Computed values

formula	space group	system	method	remark	thermopower at 600 K for a doping level of 1e+18 cm⁻³ [μV/K]	thermopower at 600 K for a doping level of 1e+19 cm⁻³ [μV/K]	thermopower at 600 K for a doping level of 1e+20 cm⁻³ [μV/K]	thermopower at 600 K for a doping level of 1e+21 cm⁻³ [μV/K]
trigonal rubidium hexafluorozirconate (Rb₂ZrF₆)	P-3m1	n-type conduction	HSE06 with spin–orbit coupling	The electrons are so heavy that they may hop rather than move in bands, which the calculation assumes	-811	-613	-415	-223